Computed values

Compound; Space group; Case; Method; Remark; Result
ZnC4O4·2H2O; C2/c; electrons; r2SCAN+SOC; The electrons are so heavy that they may hop rather than move in bands, which the calculation assumes; "max. power factor/τ (T = 300 K) 9.7 ×10¹⁰ W/(m K² s); max. power factor/τ (T = 600 K) 11 ×10¹⁰ W/(m K² s); max. power factor/τ (T = 900 K) 10 ×10¹⁰ W/(m K² s)"
bismuth vanadium oxide BiV₃O₉; C222₁; -; DFT (r2SCAN); has imaginary modes; "high-frequency dielectric constant 4.41; RI 2.10; birefringence Δn 0.094; normal-incidence reflectivity from ε∞ 0.126; electronic polarizability 25.3 Å³ per formula unit; highest LO frequency of the IR-active modes 1040 cm⁻¹"
potassium sodium beryllium oxide K₂Na₄Be₂O₅; P4₂/mnm; -; DFT (r2SCAN); -; static dielectric constant κ 6.7
Ga2SiS; I-42d; holes; HSE06+SOC; -; "300 K Seebeck coefficient when doped to 1e+18 carriers per cubic centimeter 649 uV/K; 300 K Seebeck coefficient when doped to 1e+19 carriers per cubic centimeter 451 uV/K; 300 K Seebeck coefficient when doped to 1e+20 carriers per cubic centimeter 257 uV/K; 300 K Seebeck coefficient when doped to 1e+21 carriers per cubic centimeter 88 uV/K"
dicalcium stannide; Pnma; -; DFT (r2SCAN); -; "average vibrational frequency of the calcium atoms 147 cm⁻¹; average vibrational frequency of the tin atoms 93 cm⁻¹"
Zn₄B₆O₁₃; I4̄3m; p-type conduction; r2SCAN+SOC; -; "600 K Seebeck coefficient when doped to 1e+18 carriers per cubic centimeter 838 uV/K; 600 K Seebeck coefficient when doped to 1e+19 carriers per cubic centimeter 640 uV/K; 600 K Seebeck coefficient when doped to 1e+20 carriers per cubic centimeter 442 uV/K; 600 K Seebeck coefficient when doped to 1e+21 carriers per cubic centimeter 242 uV/K"
GeTaF7; P21; -; r2SCAN+rVV10; -; "Psp 22.0 μC/cm²; ferroelectric switching barrier (upper bound) 4.6 meV atom⁻¹; upper limit on the depth of the polar energy well 4.6 meV atom⁻¹; upper bound on the ideal switching field 3.9 MV/cm; excess energy of the non-polar reference phase over the polar crystal 4.6 meV atom⁻¹"
ZrS2; P63mc; -; r2SCAN+SOC; The undoped crystal's own electrons and holes change the coefficient by 10 μV/K or more up to 10¹⁸ per cm³ at 900 K, and the second set's often at heavier doping and lower temperature too. Those values hang on the gap, and on giving electrons and holes the same relaxation time. r2SCAN usually makes a gap too narrow. HSE06 gives these bands a gap of 1.77 eV; "intrinsic Seebeck coefficient at 600 K with DOS scattering 461 uV/K; intrinsic Seebeck coefficient at 900 K with DOS scattering 296 uV/K"
Th2B2C3; Pnnm; electrons; HSE06+SOC; -; "900 K Seebeck coefficient when doped to 1e+18 carriers per cubic centimeter -27 uV/K; 900 K Seebeck coefficient when doped to 1e+19 carriers per cubic centimeter -27 uV/K; 900 K Seebeck coefficient when doped to 1e+20 carriers per cubic centimeter -27 uV/K; 900 K Seebeck coefficient when doped to 1e+21 carriers per cubic centimeter -29 uV/K"
Bi4In2S9; P-3c1; -; r2SCAN+rVV10; -; "S11 + S12 at 0 K 11.4 1/TPa; S13 at 0 K -7.36 1/TPa; S33 at 0 K 20.6 1/TPa"
Ag₂ZnSnTe₂S₂; Fmm2; electrons as charge carriers; r2SCAN+SOC; The undoped crystal's own electrons and holes change the coefficient by 10 μV/K or more up to 10¹⁹ per cm³ at 300 K, up to 10²⁰ at 600 K and up to 10²⁰ at 900 K, and the second set's often at heavier doping and lower temperature too. Those values, of which some even have their sign reversed, hang on the overlap, and on giving electrons and holes the same relaxation time. r2SCAN can close a real gap. HSE06 gives these bands a gap of 0.24 eV; maximum PF/τ at 900 K with a Seebeck coefficient of at least 100 μV/K in magnitude 24 ×10¹⁰ W/(m K² s)
Ba2AlTaO6; R-3m; at 600 K; DFT (r2SCAN); -; "wavenumber below which vibrational modes carry 50% of the heat current 58 cm⁻¹; wavenumber below which vibrational modes carry 90% of the heat current 263 cm⁻¹"